1. (110) MgSc4Al5 surface (space group #123), 8.9 Å slab: DFT-PBEsol computed band gap 0.0 eV
2. ZrCuGe (space group Pnma), Hf substituting for Zr, 1 in 8: DFT (LDA) (remark: doubtful: it includes the strain energy of another functional's geometry) substitution energy 0.3 eV
3. (11-20) VNiGa surface (space group #187), 6.1 Å slab: MACE-MPA-0 (machine-learned potential) surface energy 1.8 J/m²
4. Zr3Fe2Cu (space group #123): WC (remark: doubtful: it includes the strain energy of another functional's geometry) energy of formation -0.2 eV per atom
5. TaNbC2 (space group P-6m2), neutral N interstitial, 32-atom cell, from the pure elements: PET-OMat-S (machine-learned potential) defect formation energy 1.6 eV
6. (001) PtCu2 surface (space group #141), 22.3 Å slab: MEAM (force field) surface energy 2.0 J/m²
7. (110) CrMn2Ni surface (space group #123), 4.1 Å slab: PBEsol+DMFT largest lasting moment of a d shell in the paramagnet 3.291 μB, largest instantaneous moment of a d shell 3.510 μB
8. RaAg2SnS4 (space group #23), neutral Sn vacancy, 32 atoms/cell: r²SCANh (remark: doubtful: the moment doesn't fit the electron count, so bands are partly filled on this k-mesh) computed widest gap near the Fermi level 0.989 eV, computed gap between filled and empty levels 0.000 eV, net spin moment of the cell 3.75 μB, largest spin moment on one atom 0.487 μB
9. TiSb2P2 (space group #38): DFT-r2SCAN density of states within about 0.4 eV of the Fermi level 0.442 states/eV per atom, shear modulus (Hill average) 29.20 GPa, Young's modulus (Hill average) 77.75 GPa, highest zone-centre vibration of the computed cell 317.7 cm⁻¹, Poisson's ratio (Hill average) 0.332, longitudinal speed of sound in a polycrystal 4.614 km/s
10. NaMgCuF6 (space group #149): DFT-HSE06 lattice constant a 5.131 Å, lattice constant c 4.960 Å, density 3.301 g/cm³, mean distance to the nearest neighbour 1.952 Å, shortest distance between two atoms 1.888 Å
11. CaRu2C2 (space group #139): r²SCAN+SOC density of states within about 0.2 eV of the Fermi level 0.359 states/eV per atom
12. (010) Ti2Te3 surface (space group #12), 5.6 Å slab: DFT-r2SCAN mean distance to the nearest neighbour 2.661 Å, distance between the film's outermost nuclei 4.595 Å, shortest distance between two atoms 2.581 Å
13. (100) LaNi2SbN surface (space group #63), 7.5 Å slab: PET-OMat-S (machine-learned potential) surface energy 1.0 J/m²
14. NbMoW6 (space group #47): r²SCAN+SOC density of states within about 0.4 eV of the Fermi level 0.394 states/eV per atom
15. Hf2Zr2N3 (space group R3m), neutral N vacancy (next to 3 Hf and 3 Zr), 28-atom cell, from the pure elements: DFT-PBEsol defect formation energy 3.5 eV
16. Cd3HgS2Se2 (space group R3m): DFT-PBEsol (remark: without LO-TO splitting) top optical phonon 284 cm⁻¹
17. RbAg3Br6 (space group #1), neutral Ag vacancy (site 1 of 3), 30-atom simulation cell, with respect to the elemental phases: DFT-r2SCAN defect formation energy 1.6 eV
18. Ti5Rh4Pt (space group #123): DFT-PBEsol elastic constant C33 279.8 GPa, elastic constant C44 60.39 GPa, Poisson's ratio (Hill average) 0.380, longitudinal speed of sound in a polycrystal 5.393 km/s, transverse speed of sound in a polycrystal 2.369 km/s, elastic Debye temperature 326.1 K
19. (001) YCo4Sn2Ge4 surface (space group #121), 12.5 Å slab: DFT-PBEsol (remark: doubtful: the average over energy may be far from the value at the Fermi level itself, and can even change the other way) density of states within about 0.2 eV of the Fermi level 0.656 states/eV per atom
20. Li2Pb2S3 (space group #12): GAM hole mass (harmonic mean over directions) 0.830 m_e
21. (100) TiRu4Ge3 surface (space group #139), 10.6 Å slab: DFT-HSE06 work function 4.7 eV
22. CsLaSTe (space group #160): DFT-PBEsol computed band gap 1.5 eV
23. wolframite-type MgWO4 (space group P2/c), (001) surface, 4.9 Å film: PET-OMat-S (machine-learned potential) surface energy 1.0 J/m²
24. Y2NiGe (space group P21/m), (010) surface, 4.1 Å film: DFT-PBEsol density of states within about 0.2 eV of the Fermi level 0.523 states/eV per atom